Calculated properties

LAK on r²SCAN geometries run on amorphous InGaZnO4 of low density (5.24 g/cm³), O atom (bonded to 2 In, 1 Ga and 1 Zn; to 1 In, 1 Ga and 1 Zn without the defect; 2.62 Å from the defect) at interstitial H (charge -1; as H on metal; nearest metals Ga at 1.5 Å, Ga at 2.8 Å, Zn at 3.0 Å, Ga at 3.1 Å and Zn at 3.7 Å) (remark: such values missed their lab check; a learned potential made the glass; usually not the lowest form at this charge) finished: ¹⁷O quadrupolar coupling constant C_Q = 0.83 MHz
HSE06 on r²SCAN geometries run on amorphous indium gallium zinc oxide with an atomic ratio of In:Ga:Zn = 1:1:2, O atom (bonded to 1 In and 3 Zn at 1.92 to 2.34 Å), defect-free, quenched sample 5 (remark: such values missed their lab check; a learned potential made the glass) finished: ¹⁷O quadrupolar coupling constant C_Q = 3.56 MHz
HSE06 on r²SCAN geometries run on amorphous ternary oxide containing gallium and zinc in a mole ratio of 1 to 5, O atom (bonded to 1 Ga and 3 Zn at 1.86 to 2.38 Å), defect-free, quenched sample 2 (remark: such values missed their lab check; a learned potential made the glass) finished: ¹⁷O quadrupolar coupling constant C_Q = 4.43 MHz
HSE06 on r²SCAN geometries run on amorphous ternary oxide containing indium and zinc in a mole ratio of 1 to 2, O atom (bonded to 2 In and 2 Zn; 2.58 Å from the defect) at interstitial H (charge -1; as H on metal; nearest metals Zn at 1.6 Å, In at 2.0 Å, Zn at 2.3 Å, Zn at 2.8 Å and In at 3.3 Å) (remark: such values missed their lab check; a learned potential made the glass; usually not the lowest form at this charge) finished: ¹⁷O quadrupolar coupling constant C_Q = 2.37 MHz
HSE06 on r²SCAN geometries run on amorphous indium gallium zinc oxide with an atomic ratio of In:Ga:Zn = 1:3:2, O atom (bonded to 1 In and 2 Zn at 1.92 to 2.05 Å), defect-free, quenched sample 7 (remark: such values missed their lab check; a learned potential made the glass) finished: ¹⁷O quadrupolar coupling constant C_Q = -3.69 MHz
HSE06 on r²SCAN geometries run on amorphous ternary oxide containing indium and zinc in a mole ratio of 1 to 5, O atom (bonded to 4 Zn at 1.87 to 2.11 Å), defect-free, quenched sample 1 (remark: such values missed their lab check; a learned potential made the glass) finished: ¹⁷O quadrupolar coupling constant C_Q = -2.54 MHz
LAK on r²SCAN geometries run on amorphous indium gallium zinc oxide with an atomic ratio of In:Ga:Zn = 10:1:1, O atom (bonded to 4 In; 2.49 Å from the defect) at an O vacancy (charge +2; the missing O was bonded to 3 In; nearest metals In at 2.1 Å, In at 2.3 Å, In at 2.5 Å, In at 2.9 Å and In at 3.4 Å) (remark: such values missed their lab check; a learned potential made the glass; the sign means little, as η is near 1) finished: ¹⁷O quadrupolar coupling constant C_Q = -1.37 MHz
LAK on r²SCAN geometries run on amorphous indium gallium zinc oxide with an atomic ratio of In:Ga:Zn = 2:1:1, O atom (bonded to 1 In, 1 Ga and 1 Zn; 2.99 Å from the defect) at an O vacancy holding one H (charge +1; as H on metal; the missing O was bonded to 1 In, 1 Ga and 1 Zn; nearest metals Zn at 1.7 Å, In at 2.1 Å, Ga at 2.5 Å, Ga at 3.0 Å and Zn at 3.6 Å) (remark: such values missed their lab check; a learned potential made the glass; includes a lasting rearrangement of the glass) finished: ¹⁷O quadrupolar coupling constant C_Q = 3.67 MHz
LAK on r²SCAN geometries run on amorphous In-Ga-Zn oxide (In:Ga:Zn = 1:1:4), O atom (bonded to 1 In, 1 Ga and 1 Zn at 1.83 to 2.22 Å), defect-free, quenched sample 4 (remark: such values missed their lab check; a learned potential made the glass) finished: ¹⁷O quadrupolar coupling constant C_Q = 4.50 MHz
LAK on r²SCAN geometries run on amorphous In-Ga oxide (In:Ga = 1:1), O atom (bonded to 2 In and 1 Ga at 1.83 to 2.14 Å), defect-free, quenched sample 1 (remark: such values missed their lab check; a learned potential made the glass) finished: ¹⁷O quadrupolar coupling constant C_Q = 4.61 MHz
r²SCAN with semicore states run on amorphous In-Zn oxide (In:Zn = 5:1), O atom (bonded to 3 In at 1.99 to 2.11 Å), defect-free, quenched sample 1 (remark: such values missed their lab check; a learned potential made the glass) finished: ¹⁷O quadrupolar coupling constant C_Q = 4.70 MHz
r2SCAN run on amorphous indium gallium zinc oxide with an atomic ratio of In:Ga:Zn = 4:2:3, O atom (of a hydroxyl; neighbours Ga at 1.97 Å (which has 4 O), Zn at 1.97 Å (4 O), In at 2.33 Å (6 O); H at 0.977 Å; 0.98 Å from the defect) at interstitial H (charge -1; as a hydroxyl; nearest metals Ga at 2.4 Å, Zn at 2.5 Å, Ga at 2.8 Å, Ga at 2.9 Å and In at 3.0 Å) (remark: such values missed their lab check; a learned potential made the glass; it may ionize in a larger cell; metals trap two of the electrons, and in HSE06 such forms are almost never as stable as charge +1; includes a lasting rearrangement of the glass) finished: ¹⁷O quadrupolar coupling constant C_Q = -6.11 MHz, asymmetry parameter η of the electric field gradient tensor = 0.62
HSE06 on r²SCAN geometries run on amorphous ternary oxide containing indium and gallium in a mole ratio of 3 to 1, O atom (bonded to 4 In; to 3 In without the defect; 2.58 Å from the defect) at interstitial H (charge -1; as a hydroxyl; nearest metals In at 2.5 Å, In at 2.5 Å, In at 2.8 Å, In at 3.0 Å and In at 3.1 Å) (remark: such values missed their lab check; a learned potential made the glass; it may ionize in a larger cell; metals trap two of the electrons, and in HSE06 such forms are almost never as stable as charge +1; includes a lasting rearrangement of the glass) finished: ¹⁷O quadrupolar coupling constant C_Q = -2.63 MHz
LAK on r²SCAN geometries run on amorphous indium gallium zinc oxide with an atomic ratio of In:Ga:Zn = 2:2:1, O atom (bonded to 1 In, 1 Ga and 2 Zn; 3.24 Å from the defect) at interstitial H (charge -1; as a hydroxyl; nearest metals Zn at 2.5 Å, Ga at 2.5 Å, In at 2.7 Å, Ga at 2.8 Å and Ga at 2.8 Å) (remark: such values missed their lab check; a learned potential made the glass; metals trap two of the electrons, and in HSE06 such forms are almost never as stable as charge +1) finished: ¹⁷O quadrupolar coupling constant C_Q = -1.88 MHz
r2SCAN run on amorphous In-Ga oxide (In:Ga = 2:1), O atom (bonded to 3 In and 1 Ga at 1.83 to 2.60 Å) (the lower in coupling of 2 such), defect-free, quenched sample 2 (remark: such values missed their lab check; a learned potential made the glass) finished: ¹⁷O quadrupolar coupling constant C_Q = -3.93 MHz, asymmetry parameter η of the electric field gradient tensor = 0.75
LAK on r²SCAN geometries run on amorphous indium gallium zinc oxide with an atomic ratio of In:Ga:Zn = 3:1:1, O atom (neighbours In at 2.01 Å (which has 5 O), In at 2.07 Å (5 O), In at 2.08 Å (6 O); 2.83 Å from the defect) at an O vacancy (charge 0; the missing O was bonded to 3 In; nearest metals In at 1.7 Å, In at 1.8 Å, In at 2.2 Å, In at 3.2 Å and Ga at 3.6 Å) (remark: such values missed their lab check; a learned potential made the glass) finished: ¹⁷O quadrupolar coupling constant C_Q = 4.08 MHz, asymmetry parameter η of the electric field gradient tensor = 0.76
HSE06 on r²SCAN geometries run on amorphous In-Ga-Zn oxide (In:Ga:Zn = 2:3:1), O atom (bonded to 1 In, 1 Ga and 1 Zn; 2.84 Å from the defect) at an O vacancy (charge 0; the missing O was bonded to 1 In and 2 Ga; nearest metals Ga at 1.4 Å, Ga at 1.7 Å, In at 2.3 Å, Ga at 3.5 Å and Zn at 3.6 Å) (remark: such values missed their lab check; a learned potential made the glass) finished: ¹⁷O quadrupolar coupling constant C_Q = 3.10 MHz
HSE06 on r²SCAN geometries run on amorphous In-Ga-Zn oxide (In:Ga:Zn = 1:2:1), O atom (of a hydroxyl; neighbours Ga at 2.05 Å (which has 4 O), Zn at 2.07 Å (4 O), In at 2.28 Å (5 O); H at 0.970 Å; 0.97 Å from the defect) at interstitial H (charge -1; as a hydroxyl; nearest metals Ga at 2.3 Å, Zn at 2.3 Å, In at 2.6 Å, Ga at 2.8 Å and Ga at 3.0 Å) (remark: such values missed their lab check; a learned potential made the glass; it may ionize in a larger cell; metals trap two of the electrons, and in HSE06 such forms are almost never as stable as charge +1) finished: ¹⁷O quadrupolar coupling constant C_Q = -5.86 MHz, asymmetry parameter η of the electric field gradient tensor = 0.26
r2SCAN run on amorphous Ga-Zn oxide (Ga:Zn = 5:1), O atom (bonded to 3 Ga at 1.78 to 2.11 Å), defect-free, quenched sample 1 (remark: such values missed their lab check; a learned potential made the glass) finished: ¹⁷O quadrupolar coupling constant C_Q = 5.26 MHz, asymmetry parameter η of the electric field gradient tensor = 0.79
LAK on r²SCAN geometries run on amorphous Ga-Zn oxide (Ga:Zn = 2:1), O atom (of a hydroxyl; neighbours Ga at 1.92 Å (which has 4 O), Zn at 2.01 Å (4 O), Zn at 2.18 Å (4 O); H at 0.985 Å; 0.98 Å from the defect) at interstitial H (charge +1; as a hydroxyl; nearest metals Ga at 2.4 Å, Zn at 2.5 Å, Ga at 2.7 Å, Ga at 2.8 Å and Zn at 2.8 Å) (remark: such values missed their lab check; a learned potential made the glass) finished: ¹⁷O quadrupolar coupling constant C_Q = -5.40 MHz, asymmetry parameter η of the electric field gradient tensor = 0.74
r2SCAN run on amorphous ternary oxide containing indium and zinc in a mole ratio of 1 to 1, O atom (bonded to 2 In and 2 Zn; 2.87 Å from the defect) at an O vacancy holding one H (charge +1; as H on metal; the missing O was bonded to 3 In and 1 Zn; nearest metals Zn at 2.0 Å, In at 2.2 Å, In at 2.2 Å, In at 2.7 Å and Zn at 3.3 Å) (remark: such values missed their lab check; a learned potential made the glass; the sign means little, as η is near 1) finished: ¹⁷O quadrupolar coupling constant C_Q = 1.10 MHz, asymmetry parameter η of the electric field gradient tensor = 0.99
HSE06 on r²SCAN geometries run on amorphous ternary oxide containing indium and zinc in a mole ratio of 1 to 3, O atom (bonded to 1 In and 2 Zn; to 1 In and 4 Zn without the defect; 3.76 Å from the defect) at interstitial H (charge +1; as a hydroxyl; nearest metals Zn at 2.3 Å, Zn at 2.4 Å, Zn at 2.4 Å, Zn at 2.6 Å and Zn at 2.6 Å) (remark: such values missed their lab check; a learned potential made the glass) finished: ¹⁷O quadrupolar coupling constant C_Q = 3.36 MHz
r2SCAN run on amorphous Ga2O3, O atom (bonded to 3 Ga at 1.83 to 1.96 Å), defect-free, quenched sample 1 (remark: such values missed their lab check; a learned potential made the glass) finished: ¹⁷O quadrupolar coupling constant C_Q = 5.74 MHz, asymmetry parameter η of the electric field gradient tensor = 0.83
HSE06 on r²SCAN geometries run on amorphous indium gallium zinc oxide with an atomic ratio of In:Ga:Zn = 3:1:2, O atom (bonded to 3 In; 3.17 Å from the defect) at an O vacancy holding one H (charge +1; as H on metal; the missing O was bonded to 2 In and 1 Ga; nearest metals In at 2.0 Å, In at 2.4 Å, Ga at 2.4 Å, Ga at 3.2 Å and Zn at 3.5 Å) (remark: such values missed their lab check; a learned potential made the glass) finished: ¹⁷O quadrupolar coupling constant C_Q = 6.37 MHz
r2SCAN run on In2O3 in the amorphous phase, O atom (bonded to 4 In; 3.02 Å from the defect) at interstitial H (charge -1; as H on metal; nearest metals In at 1.9 Å, In at 2.0 Å, In at 2.8 Å, In at 2.8 Å and In at 3.3 Å) (remark: such values missed their lab check; a learned potential made the glass; usually not the lowest form at this charge) finished: ¹⁷O quadrupolar coupling constant C_Q = 2.26 MHz, asymmetry parameter η of the electric field gradient tensor = 0.12
r2SCAN run on amorphous indium gallium zinc oxide with an atomic ratio of In:Ga:Zn = 2:1:3, O atom (bonded to 1 In and 3 Zn at 1.91 to 2.20 Å), defect-free, quenched sample 2 (remark: such values missed their lab check; a learned potential made the glass) finished: ¹⁷O quadrupolar coupling constant C_Q = 3.22 MHz, asymmetry parameter η of the electric field gradient tensor = 0.52
LAK on r²SCAN geometries run on amorphous indium gallium zinc oxide with an atomic ratio of In:Ga:Zn = 4:1:1, O atom (bonded to 2 In and 1 Ga; 2.60 Å from the defect) at an O vacancy (charge +2; the missing O was bonded to 2 In, 1 Ga and 1 Zn; nearest metals Ga at 2.3 Å, In at 2.3 Å, In at 2.5 Å, Zn at 2.7 Å and In at 3.6 Å) (remark: such values missed their lab check; a learned potential made the glass; includes a lasting rearrangement of the glass) finished: ¹⁷O quadrupolar coupling constant C_Q = 4.49 MHz
LAK on r²SCAN geometries run on amorphous ternary oxide containing indium and zinc in a mole ratio of 2 to 1, O atom (neighbours Zn at 2.01 Å (which has 4 O), In at 2.11 Å (5 O), In at 2.20 Å (5 O), In at 2.32 Å (4 O); 3.29 Å from the defect) at an O vacancy (charge 0; the missing O was bonded to 3 In; nearest metals In at 1.4 Å, In at 2.1 Å, In at 2.4 Å, In at 3.3 Å and In at 3.3 Å) (remark: such values missed their lab check; a learned potential made the glass; the sign means little, as η is near 1) finished: ¹⁷O quadrupolar coupling constant C_Q = 1.39 MHz, asymmetry parameter η of the electric field gradient tensor = 0.92
HSE06 on r²SCAN geometries run on amorphous indium gallium zinc oxide with an atomic ratio of In:Ga:Zn = 2:1:2, O atom (neighbours Zn at 1.96 Å (which has 4 O), In at 2.08 Å (5 O), In at 2.09 Å (6 O); 3.01 Å from the defect) at an O vacancy (charge 0; the missing O was bonded to 1 In and 2 Ga; nearest metals Ga at 1.6 Å, Ga at 1.6 Å, In at 2.7 Å, Ga at 3.2 Å and Zn at 3.3 Å) (remark: such values missed their lab check; a learned potential made the glass) finished: ¹⁷O quadrupolar coupling constant C_Q = 5.23 MHz, asymmetry parameter η of the electric field gradient tensor = 0.38
LAK on r²SCAN geometries run on amorphous Ga-Zn oxide (Ga:Zn = 1:2), O atom (bonded to 2 Ga and 2 Zn; 3.31 Å from the defect) at an O vacancy (charge 0; the missing O was bonded to 1 Ga and 2 Zn; nearest metals Ga at 1.5 Å, Zn at 1.6 Å, Zn at 2.0 Å, Ga at 3.1 Å and Zn at 3.6 Å) (remark: such values missed their lab check; a learned potential made the glass) finished: ¹⁷O quadrupolar coupling constant C_Q = -2.50 MHz
r2SCAN run on amorphous In-Ga-Zn oxide (In:Ga:Zn = 3:2:1), O atom (neighbours Ga at 1.81 Å (which has 4 O), In at 2.15 Å (6 O), In at 2.16 Å (4 O); 2.86 Å from the defect) at an O vacancy holding one H (charge -1; as H on metal; the missing O was bonded to 2 In, 1 Ga and 1 Zn; nearest metals Ga at 2.1 Å, In at 2.1 Å, Zn at 2.4 Å, In at 2.5 Å and In at 3.6 Å) (remark: such values missed their lab check; a learned potential made the glass; metals trap two of the electrons, and in HSE06 such forms are almost never as stable as charge +1; includes a lasting rearrangement of the glass) finished: ¹⁷O quadrupolar coupling constant C_Q = 4.97 MHz, asymmetry parameter η of the electric field gradient tensor = 0.33
LAK on r²SCAN geometries run on amorphous indium gallium zinc oxide with an atomic ratio of In:Ga:Zn = 5:1:6, O atom (bonded to 1 In, 1 Ga and 2 Zn; 3.44 Å from the defect) at an O vacancy holding two H (charge +2; as one H on metal and a hydroxyl; the missing O was bonded to 3 In; nearest metals In at 2.0 Å, In at 2.3 Å, In at 2.6 Å, In at 2.9 Å and In at 3.3 Å) (remark: such values missed their lab check; a learned potential made the glass) finished: ¹⁷O quadrupolar coupling constant C_Q = 2.26 MHz